Computed values

- wurtzite ZnO [P63mc]: HSE06@PBE theoretical VBM–CBM gap 2.56 eV [experiment: band gap = 3.37 eV (wurtzite)]